Simulation summary

Compound & Symmetry & System & Functional & Density of states N(E) averaged over approximately E_F ± 0.4 eV [states/eV per atom] \\
\hline
Ca6MgGa & C2/m & Al substituting for Ga, 1 in 4 & HSE12s & 0.675 \\